Simulation summary

| Formula | Space group | Case | Functional | Remark | Result |
|---|---|---|---|---|---|
| La2Si2O7 | C2/m | - | an estimate of Ce³⁺'s light (r2SCAN+U ΔSCF and a learned potential's force constants) | - | estimated Stokes shift of the Ce³⁺ emission 0.28 eV; est. emission FWHM per band (Ce³⁺ doublet, 300 K) 227 meV |
| Lu7AgGe4O20 | P-1, triclinic | (02-1) slab | r2SCAN meta-GGA | - | surface formation energy 1.09 J/m2 |
| Ag8In8SbTe7S7At | P1, triclinic | - | HSEsol | - | calculated band gap E_g 0.84 eV |
| ruthenium tantalum oxide (RuTaO5) | P2/c, monoclinic | - | r2SCAN meta-GGA | - | E_form -2.04 eV per atom |
| ordered In2Se1.5S1.5 | I-4m2, tetragonal | - | r2SCAN+rVV10 | - | K_0 52 GPa |
| LiSrBiMoO6 | Pna21, orthorhombic | (011) slab | r2SCAN meta-GGA | - | surface formation energy 0.49 J/m2 |
| platinum telluride (PtTe) | P42/mmc, tetragonal | - | RPBE | on (101) | potential of zero charge (RPBE) 0.29 V; RPBE electric double-layer capacitance 12.4 μF/cm² |
| actinium titanium oxide (Ac4Ti3O12) | R-3, rhombohedral | (0001) slab | r2SCAN meta-GGA | - | ionization potential 5.06 eV |
| K-Pt-Zn compound K2Pt8Zn | R-3m, rhombohedral | - | r2SCAN meta-GGA | - | K_0 147 GPa |
| Mg | P2/m | - | r2SCAN+rVV10 | - | magnetization M 0.00 μ_B/atom |
| Mg4As2Se | Fd-3m, cubic | - | r2SCAN meta-GGA | - | E_form -0.91 eV per atom |
| ordered AlAs0.2P0.8 | Cmc21, orthorhombic | (100) slab | r2SCAN meta-GGA | - | surface formation energy 0.88 J/m2 |
| ordered W0.5Mo0.5O3 | P1, triclinic | - | r2SCAN meta-GGA | - | E_form -2.18 eV per atom |
| KIn6As5Te2 | P-4m2, tetragonal | (001) slab | r2SCAN meta-GGA | - | ionization potential 2.62 eV |
| Bi2SF4 | P-3m1, trigonal | (0001) slab | r2SCAN+rVV10 | about 1.8 eV less on a face of like energy | semilocal ionisation potential IP = E_vac − E_V 8.99 eV; electron affinity E_ea calculated with a semilocal XC functional 6.57 eV |
| sodium bismuth selenide (NaBiSe2) | R-3m, rhombohedral | - | r2SCAN+rVV10 | - | K_0 41 GPa |